crystal & space group & functional & remark & ω$_{max}$(Γ) [cm^-1] \\
\hline
Au5Pt & P4/mmm & PET-OMAD-S (machine-learned potential) & without LO-TO splitting & 162 \\